Simulation summary

When the etch step (*O)2Si(OH)2 + HF(g) + HF(g) → (*O)SiF(OH)2 + *OH + HF(g) (HF breaking the Si-O back bond, with a second HF as the proton's relay) on hydroxylated α-quartz SiO2(0001) with 9.7 geminal silanols per nm² (1.44 nm² cell) is calculated with HSE06-D3(BJ)//r2SCAN+rVV10 (remark: r2SCAN+rVV10 missed its lab check on barriers; a higher saddle may lie on the way; a lower path may exist; the saddle covers only a later part of the step), the activation barrier relative to the adsorbed state is 1.84 eV and the relative energy of the transition state, with the separated reactants as zero is 0.73 eV. When the reaction O-H* + AsH3 → O-AsH2* + H2 on amorphous HfO2 with 6.7 OH/nm² (1.19 nm² cell) is calculated with ωB97M-V//r2SCAN+rVV10 (remark: r2SCAN+rVV10 missed its lab check on barriers; a lower path may exist; one patch of a glass that a learned potential made), the activation energy from the adsorbed state is 2.59 eV and the transition-state level, with the zero of energy at the separated reactants is 2.01 eV. When the ligand transfer F* + AlCl(CH3)2 → Cl* + AlF(CH3)2, which hands Cl to a top Ga atom (originally bonded to 3 F and 2 O; already with 1 Cl in place of as many F) on fluorinated β-Ga2O3(010) with 11.6×10¹⁴ F/cm² (1.37 nm² cell) is calculated with rev-vdW-DF2//r2SCAN+rVV10 (remark: r2SCAN+rVV10 missed its lab check on barriers; a higher saddle may lie on the way; the surface is metastable, as it has a lower form), the activation barrier relative to the adsorbed state is 0.46 eV and the relative energy of the transition state, with the separated reactants as zero is -1.30 eV. We ran optB88-vdW//r2SCAN+rVV10 on the reaction HfCpCl3 → Hf(C5H5)Cl2* + Cl* (HfCpCl3 = trichloro(cyclopentadienyl)hafnium) on bare TiN(100) surface (1.16 nm² cell) (remark: r2SCAN+rVV10 missed its lab check on barriers) and found that its activation energy from the adsorbed state is 0.49 eV and its transition-state level, with the zero of energy at the separated reactants is -1.94 eV.